Calculated properties

DFT (r2SCAN) predicts that the (210) surface of Nb6IrGa in Pm-3 has a surface energy per unit area of 2.49 J/m².

r2SCAN+rVV10 gives Ni<sub>4</sub>Pt<sub>5</sub>(11-3) in C2/m, #12 a surface energy per unit area of 2.08 J/m².

r2SCAN+rVV10 gives the (11-26) surface of Cd4ZnTe5 in R3m a surface energy per unit area of 0.51 J/m².

DFT (r2SCAN) gives Ag<sub>2</sub>ZnGa(111) in Pmm2, #25 a surface energy per unit area of 0.86 J/m².

DFT (r2SCAN) predicts that the (13-1) surface of Sc12Al11SbN24 in Pm has a surface energy per unit area of 1.51 J/m².

DFT (r2SCAN) predicts that Cu<sub>2</sub>HgSiSeS<sub>3</sub>(11-1) in Cm, #8 has a surface energy per unit area of 0.43 J/m².

r2SCAN+rVV10 predicts that the (116) surface of CuIn2AsTe2 in I-4m2 has a surface energy per unit area of 0.54 J/m².

DFT (r2SCAN) gives MoF<sub>3</sub>(01-12) in R-3c, #167 a surface energy per unit area of 0.78 J/m².

DFT (r2SCAN) gives BaAs<sub>2</sub>P(001) in C2/m, #12 a surface energy per unit area of 0.59 J/m².

r2SCAN+rVV10 predicts that AgInSiSe<sub>4</sub>(101) in I-4, #82 has a surface energy per unit area of 0.54 J/m².

DFT (LDA) predicts that SrIr<sub>2</sub>Ge<sub>2</sub>(105) in I4/mmm, #139 has a surface energy per unit area of 1.36 J/m².

DFT (r2SCAN) predicts that V<sub>2</sub>FeGe(110) in Ama2, #40 has a surface energy per unit area of 2.09 J/m².

DFT (r2SCAN) predicts that Co<sub>2</sub>Al<sub>9</sub>(001) in P2<sub>1</sub>/c, #14 (non-spin-polarized) has a surface energy per unit area of 1.61 J/m².

DFT (r2SCAN) predicts that δ-Ni<sub>5</sub>Ga<sub>3</sub>(221) (non-spin-polarized) has a surface energy per unit area of 1.59 J/m².

r2SCAN+rVV10 gives the (102) surface of ScRhSi in Pnma a surface energy per unit area of 2.13 J/m².

r2SCAN+rVV10 predicts that the (106) surface of AgCdInS3 in I-42d has a surface energy per unit area of 0.63 J/m².

DFT (r2SCAN) predicts that ZnPdP<sub>2</sub>O<sub>7</sub>(001) in Imma, #74 has a surface energy per unit area of 0.79 J/m².

DFT (r2SCAN) gives the (110) surface of Sc4Bi3 in I-43d a surface energy per unit area of 0.89 J/m².

DFT (r2SCAN) predicts that the (001) surface of Cu2MgSnS4 in I-42m (remark: may be polar) has a surface energy per unit area of 1.09 J/m².

DFT (r2SCAN) predicts that Cu<sub>2</sub>CdGeTe<sub>2</sub>Se<sub>2</sub>(111) in C2, #5 (remark: may be polar) has a surface energy per unit area of 0.42 J/m².

DFT (r2SCAN) gives TbNiAl(21-30) in P-62m, #189 (non-spin-polarized) a surface energy per unit area of 1.52 J/m².

DFT (r2SCAN) predicts that NbZn<sub>2</sub>Al(111) in P4/mmm, #123 has a surface energy per unit area of 1.94 J/m².

r2SCAN+rVV10 gives BiIn<sub>3</sub>Te<sub>2</sub>(001) in I4/mmm, #139 a surface energy per unit area of 0.45 J/m².

DFT (r2SCAN) gives Ti<sub>2</sub>Co<sub>3</sub>Sn(10-13) in P-3m1, #164 a surface energy per unit area of 2.18 J/m².

DFT (r2SCAN) gives the (111) surface of Co3PdN in Pm-3m a surface energy per unit area of 1.94 J/m².

r2SCAN+rVV10 gives Na<sub>2</sub>Nb<sub>5</sub>O<sub>9</sub>(001) in P4/mmm, #123 a surface energy per unit area of 1.19 J/m².

DFT (r2SCAN) predicts that Sm<sub>2</sub>Co<sub>15</sub>Ga<sub>2</sub>(0001) in R-3m, #166 has a surface energy per unit area of 1.92 J/m².

DFT (r2SCAN) gives TlCu<sub>2</sub>O<sub>2</sub>(211) in Imma, #74 (remark: may be polar) a surface energy per unit area of 0.64 J/m².

r2SCAN+rVV10 gives NiPt<sub>2</sub>Te<sub>2</sub>(001) in C2/c, #15 (non-spin-polarized) a surface energy per unit area of 0.52 J/m².

DFT (LDA) gives Ni<sub>3</sub>B(301) in Pnma, #62 (non-spin-polarized) a surface energy per unit area of 3.05 J/m².

DFT (r2SCAN) predicts that Os<sub>2</sub>Zn<sub>2</sub>B(010) in Cmcm, #63 has a surface energy per unit area of 1.23 J/m².

DFT (r2SCAN) predicts that Sr<sub>2</sub>La<sub>2</sub>O<sub>5</sub>(010) in Cmce, #64 has a surface energy per unit area of 0.94 J/m².